Calculated properties

We ran r2SCAN on brittle cleavage along a (100) sheet of Bi solutes occupying Mo lattice sites in Mo in No. 229 (2.52 Bi atoms/nm² (1 per 4 primitive surface cells), charge-neutral supercell, cleaved between atomic layers 1.58 Å apart, Bi on the relaxed cleavage surface) (remark: r2SCAN probably overstates the clean faces' magnetism) and found that its Bader charge of Bi is -0.30 e, its shortest Bi-Mo distance is 3.037 Å and its height of Bi above the outermost host atom is 0.67 Å. We ran PBEsol on brittle cleavage along a (0001) sheet of Bi solutes occupying Co lattice sites in Co in No. 194 (bismuth sheet concentration 4.78/nm², equivalent to 1 in every 4 primitive planar cells, neutral supercell, to be split at an interlayer distance of 1.98 Å, Bi in the still intact crystal) and found that its Bader charge of Bi is 0.32 e, its shortest Bi-Co distance is 2.457 Å, its magnetic moment of Bi is 0.06 μB and its expansion normal to the sheet is 0.32 Å.